First-principles data

DFT-LDA gives a MgO/BeO superlattice (rock salt, (001) orientation) (3 and 1 cation planes in turn, stress-free) (remark: not checked against measurements) an energy ΔE relative to a phase-separated mixture of 0.75 MgO (B1) and 0.25 BeO (B4) of 299.6 meV per formula unit.